PET-OMAD-S (machine-learned potential) run on W₃Zn₂CdIn₆ [#69], in the W₃Zn₂CdAl₆ lattice finished: lowest optical-branch frequency at the BZ center (negative for an imaginary mode) = 62.96 cm-1
DFT-PBEsol run on ordered Na₀.₅K₀.₅Br [#225] finished: lowest optical-branch frequency at the BZ center (negative for an imaginary mode) = 62.52 cm-1, ⟨ε_∞⟩ = 3.100, n_avg (long-wavelength limit, mean over directions) = 1.761, signed birefringence (n_ε − n_ω) = 0.000
DFT-PBEsol run on ScBiSbInO₆ [#146], external pressure of 2 GPa finished: lowest optical-branch frequency at the BZ center (negative for an imaginary mode) = 89.75 cm-1, ⟨ε_∞⟩ = 5.838, n_avg (long-wavelength limit, mean over directions) = 2.416, signed birefringence (n_ε − n_ω) = -0.119
PBEsol+D3(BJ)-ATM run on Cu₂ZnBr₄ [#111], external pressure of 4.5 GPa finished: lowest optical-branch frequency at the BZ center (negative for an imaginary mode) = 40.08 cm-1
DFT-PBEsol run on Ga₃Al₂AsBi₄ [#44], in the Ga₃Al₂AsSb₄ lattice finished: lowest optical-branch frequency at the BZ center (negative for an imaginary mode) = 15.27 cm-1
DFT-PBEsol run on In₂Ga₂AlAs₅ [#160] finished: lowest optical-branch frequency at the BZ center (negative for an imaginary mode) = 33.76 cm-1, direction-averaged lattice contribution to the thermal conductivity at 300 K = 14.82 W m-1 K-1, lattice thermal conductivity κ_⊥ (normal to c) at 300 K = 16.98 W m-1 K-1, direction-averaged lattice contribution to the thermal conductivity at 300 K with every element isotopically pure = 14.91 W m-1 K-1
DFT-PBEsol run on ScAlN2 [P-4m2], at 4 GPa finished: lowest optical-branch frequency at the BZ center (negative for an imaginary mode) = 267.6 cm-1, direction-averaged lattice contribution to the thermal conductivity at 300 K = 86.18 W m-1 K-1, lattice thermal conductivity κ_⊥ (normal to c) at 300 K = 101.7 W m-1 K-1, c-axis κ_lat at 300 K = 55.09 W m-1 K-1, direction-averaged lattice contribution to the thermal conductivity at 300 K with every element isotopically pure = 86.25 W m-1 K-1
DFT-r2SCAN run on Na₃PSe₃S [#160] finished: lowest optical-branch frequency at the BZ center (negative for an imaginary mode) = 65.57 cm-1, ⟨ε_∞⟩ = 4.464, n_avg (long-wavelength limit, mean over directions) = 2.113
PBEsol+D3 run on SeOF₂ [#11], external pressure of 3 GPa finished: lowest optical-branch frequency at the BZ center (negative for an imaginary mode) = 89.69 cm-1
DFT-r2SCAN run on InAl2P3 [Imm2] finished: lowest optical-branch frequency at the BZ center (negative for an imaginary mode) = 96.69 cm-1, direction-averaged lattice contribution to the thermal conductivity at 300 K = 33.37 W m-1 K-1, direction-averaged lattice contribution to the thermal conductivity at 300 K with every element isotopically pure = 33.44 W m-1 K-1
DFT-r2SCAN run on Li₂CaSiS₄ [#121] finished: lowest optical-branch frequency at the BZ center (negative for an imaginary mode) = 130.0 cm-1, ⟨ε_∞⟩ = 4.519, n_avg (long-wavelength limit, mean over directions) = 2.126, signed birefringence (n_ε − n_ω) = -0.004
DFT-r2SCAN run on HfPdAgAl [#216] finished: lowest optical-branch frequency at the BZ center (negative for an imaginary mode) = 99.58 cm-1